DFT results

crystal; space group; functional; remark; volume [Å³ per atom]
Al2B2N3Sb; Amm2; MACE-MPA-0 (machine-learned potential); doubtful: it relaxed to a cell whose proportions differ from the given one's by over 8%; 15.0
GeBi2As2I2; R-3m; vdW-DF-cx; -; 30.2